First-principles data

Q: What does PBEsol give for Sb3Al5PAs7 (Pm)?
A: The volume is 24.7 Å³ per atom.

Q: What does MS0 give for HfO3 (Cmcm) (+1% biaxial strain in the (010) plane)?
A: The onset energy of strong light absorption (abs. coeff. 10/μm) is 6.371 eV, the reflectivity R(λ = 589 nm) is 11.48 %, the refractive index at a wavelength of 589 nm is 2.025, the Im(ñ) at 589 nm is 0.000, the refractive index at a wavelength of 193 nm is 2.670 and the Im(ñ) at 193 nm is 0.165.

Q: What does PET-OMAD-S (machine-learned potential) give for InGa5BSb7 (R3m)?
A: The volume is 27.7 Å³ per atom.

Q: What does r2SCAN give for V4GaB (P4/mcc)?
A: The volume is 12.2 Å³ per atom.

Task: estimate the PBEsol result for TaAg5 (P4/mmm).
Answer: volume 16.7 Å³ per atom

Q: What does HSE06 give for ZrTiVN4 (Cmc21)?
A: The formation enthalpy is -1.41 eV atom⁻¹.

Q: What does rev-vdW-DF2 give for ZrO5 (Cmcm)?
A: The calculated energy band gap is 0.00 eV.

Q: What does PBEsol give for YSF (P4/nmm) (on the lattice of NdSF)?
A: The median optical transition energy is 5.683 eV.